- InGaZnO4 (amorphous, low density, 4.75 g/cm³), O atom (bonded to 3 Ga; to 2 Ga and 1 Zn without the defect; 3.89 Å from the defect) at interstitial H (charge +1; as a hydroxyl; nearest metals Zn at 2.4 Å, Zn at 2.4 Å, Ga at 2.7 Å, In at 2.9 Å and Zn at 3.4 Å): HSE06 on r2SCAN geometries (remark: such values missed their lab check; a learned potential made the glass; the sign means little, as η is near 1) ¹⁷O quadrupolar coupling constant C_Q -5.22 MHz